Calculated properties

r²SCAN gives La2Pd3Ga2 [Cmcm] an elastic shear modulus of 15.8 GPa, an elastic modulus of 44.9 GPa, a ν of 0.42, a crystal density of 8.24 g/cc, a bulk modulus (K) of 92.5 GPa and an elastic anisotropy index Aᵁ of 9.9.